| Compound | System | Functional | Remark | in vacuo electronic energy contribution to the free energy of activation at 25 °C [kJ mol⁻¹] | Implicit solvation contribution to the free energy barrier at 25 °C [kJ mol⁻¹] | ZPE correction to the activation free energy at 25 °C [kJ mol⁻¹] | Thermal correction to ΔH‡ at 25 °C (ZPE not included) [kJ mol⁻¹] | Entropic component of the activation free energy (−TΔS, 25 °C) [kJ mol⁻¹] |
|---|---|---|---|---|---|---|---|---|
| the aqueous oxidation of the Si-Si bond of Si(OH)3-SiH3 (a cluster model of silicon) by HO2⁻ | 6 further explicit waters, etchant at 1 mol/L, multistep oxidation | ωB97M-V/SMD//B3LYP-D4 | this method missed its lab check | 55.9 | -9.0 | -5.9 | 2.1 | -3.4 |
| the aqueous cleavage of the Ge-Si bond of GeH(SiH3)F-SiH3 (a cluster model of SiGe) by water | 3 further explicit waters, in pure water, associative path | ωB97M-V/SMD//B3LYP-D4 | this method missed its lab check; ωB97M-V's barriers for Ge and SiGe are far above those from measured etch rates | 167.5 | -37.9 | -9.2 | -0.4 | 43.6 |
| aqueous cleavage of the Si-N bond of Si(OSi(OH)3)(OH)2-NHSiH3 (a cluster model of nitride with silica on it) by HF | 3 further explicit waters, etchant at 1 mol/L, associative path | ωB97M-V/SMD//B3LYP-D4 | this method missed its lab check; ωB97M-V's Si-N barriers are far below those from measured etch rates | -32.8 | -8.1 | 20.1 | -4.4 | 61.5 |
| the aqueous oxidation of the Ge-H bond of Ge(SiH3)F2-H (a cluster model of SiGe) by HO2⁻ | 3 further explicit waters, etchant at 1 mol/L, multistep oxidation | ωB97M-V/SMD//B3LYP-D4 | this method missed its lab check; probably too high, as this functional overestimates saddles with a long O-O bond; ωB97M-V's barriers for Ge and SiGe are far above those from measured etch rates | 150.5 | -8.4 | -14.1 | 1.7 | -3.8 |